Simulation summary

monoclinic CuCoO5As (space group C2/c) was studied in a study of an altermagnet's splitting in HSE06 (with r2SCAN's k-mesh correction), where its mean AM spin splitting at the HSE06 level equals 0.063 eV.